Computed values

the gas-phase reaction Mo(NEt2)6 → Mo(NHEt)(NEt2)5 + C2H4 by ωB97M(2)//PBE0-D3(BJ) (remark: not checked against measurements; the program warned about an electronic state; a species has a lower, rearranged form) => ΔH^‡(298 K), single step 268.6 kJ/mol
gas-phase reaction NH3 + cyclo[NHSiH2NHSiH2] → NH2SiH2NHSiH2NH2, second reactant: a molecular model of a silazane ring of two Si; surface modeled: silicon nitride by ωB97M-V//ωB97X-D3(BJ) (remark: not checked against measurements; a structure keeps a stray imaginary mode) => ΔH‡(298 K) relative to separated reactants on the singlet surface 61.9 kJ/mol